Calculated properties

Q: What does r²SCAN give for SiO$_2$ (silicon(IV) oxide) in P3$_1$21, #152 (alpha-quartz form, [0001] tensile test, cell otherwise relaxed)?
A: The distance between the Si-O neighbours that the load stretches most (at 40% tensile strain) is 1.720 Å, the distance between the Si-O neighbours that the load stretches most (at 42.5% tensile strain) is 1.738 Å and the distance between the Si-O neighbours that the load stretches most (at 45% tensile strain) is 1.751 Å.